TaMoS4 in Pmma, sheet, 3 layers
functional: HISS+SOC
calculated band-gap energy: 0.00 eV

Pd4LaGe2 in P4_2/mnm, no. 136, Sn atom occupying a Ge lattice site, site fraction 1/8
functional: HSE06
substitutional energy: 0.27 eV

MgCdZn4Te6 in P3m1, Hg substituting for Zn (site 4 of 4), 1 in 12
functional: HSE06
calculated largest eigenvalue gap in the neighborhood of the Fermi level: 1.731 eV
calculated E_LUMO − E_HOMO: 1.731 eV

InGa2P2Sb in Cm, (010) surface, 8.2 Å film
functional: PBEsol+D3
remark: doubtful: it includes the strain energy of another functional's geometry
surface energy per unit area: 0.79 J/m^2